Calculated properties

Crystal & Space group & System & Method & Result \\
\hline
BaLaF$_{5}$ & R$\bar{3}$m & - & DFT-r2SCAN & density 5.43 g/cm³; energy above competing phases 49 meV/atom; cohesive energy 5.81 eV/atom \\
CsLiIr$_{4}$Si$_{3}$(001) & P4/mmm & - & DFT-PBE & surface energy 0.3 J/m² \\
ZnTe, doped with 10^17.4 cm⁻³ Li, grown at 420 °C with anion share 0.2 & - & - & VASP (PBEsol with hybrid band edges) & log10 of the holes per cm³ 14.62; log10 of the compensating charge per cm³ 17.08; supersaturation -0.205 eV \\
LaPdGe2 & Cmcm & (001) surface & DFT-r2SCAN & surface energy 1.0 J/m² \\
HfO2: monoclinic HfO2 with 2 N and 1 Si added, and 1 Hf and 1 O removed, structure ef8a0e & - & - & our DFT code (PBEsol) & energy from the start -0.37 eV \\
LaRh$_{6}$Si$_{4}$ & P$\bar{6}$m2 & - & DFT-r2SCAN & formation energy -1.0 eV per atom \\
SiO2: α-quartz with 1 F, 2 Ge and 2 O added, and 2 Si removed, in charge state −1, structure e55987 & - & - & our DFT code (PBEsol) & energy from the start -1.06 eV \\
BaThB$_{2}$C$_{2}$(11$\bar{2}$) & C2/m & - & DFT-r2SCAN & work function 2.3 eV \\